First-principles data

DFT-r2SCAN predicts that CaLaNi4In2 [Pmm2] has an interband ε_2 at 3 eV of 11 and an interband ε_2 at 5 eV of 5.6.
r2SCAN+rVV10 gives C26H30Cu2N4O10 [P-1] a number of electrons in occupied 2p states per C atom of 2.6, a normalized first moment of the occupied C 2p projected density of states about the VBM of -5.42 eV, a number of electrons in occupied 2p states per O atom of 4.7 and a normalized first moment of the occupied O 2p projected density of states about the VBM of -4.03 eV.
DFT-r2SCAN predicts that Cu3Ag [P-1] has a V_zz(Ag) of -0.45 ×10²¹ V/m² and an EFG asymmetry parameter η at the Ag site of 0.50.
DFT-r2SCAN predicts that Li₈OsO₆ [P1̄] has a density of states effective mass for electrons of 16 mₑ, a conduction band effective density of states N_c at room temperature of 1.6e+21 per cm³, an energy difference from the first conduction band to the next with the same spin of 0.07 eV, an effective mass of holes of 14 mₑ, a density-of-states mass m_d* for holes of 13 mₑ and a hole effective density of states (Nv) at room temperature of 1.2e+21 per cm³.
DFT-r2SCAN predicts that Mn₂Au₆In [C2/m] has a size of the In NMR quadrupolar coupling C_Q of 87.9 MHz and a highest In NQR frequency of 14.3 MHz.
DFT-r2SCAN predicts that TbScS3 [Pnma] (remark: 4f levels left out) has an energy above the ground-state hull of 0.0 meV/atom and a density of 4.67 g cm⁻³.
r2SCAN+rVV10 predicts that K₃MgCd₂Cl₉ [P3̄m1] has a calculated band gap of 3.46 eV.
r2SCAN+rVV10 predicts that Cs₂KAuO₂ [P4₂/mnm] has a minimum Au–O interatomic distance of 2.00 Å, a minimum K–O interatomic distance of 2.50 Å and a minimum Cs–O interatomic distance of 2.98 Å.
DFT-r2SCAN predicts that TaPdGe [Pnma] has a calculated band gap of 0.00 eV.
DFT-r2SCAN gives ScZrGe [P4/nmm] a 11 component of the elastic stiffness tensor in Voigt notation of 135 GPa, a 12 component of the elastic stiffness tensor in Voigt notation of 80.0 GPa, a 13 component of the elastic stiffness tensor in Voigt notation of 54.2 GPa, a 33 component of the elastic stiffness tensor in Voigt notation of 213 GPa, a 44 component of the elastic stiffness tensor in Voigt notation of 60.3 GPa and a 66 component of the elastic stiffness tensor in Voigt notation of 44.0 GPa.
DFT-r2SCAN predicts that ZrPd [Pmma] has a V_zz(Zr) of 3.28 ×10²¹ V/m², an EFG asymmetry parameter η at the Zr site of 0.35, a size of the Zr NMR quadrupolar coupling C_Q of 13.9 MHz, a highest Zr NQR frequency of 4.09 MHz, a V_zz(Pd) of 3.01 ×10²¹ V/m² and an EFG asymmetry parameter η at the Pd site of 0.70.
r2SCAN+rVV10 gives Cs2LiSrCl5 [Cmc21] a calculated band gap of 5.56 eV.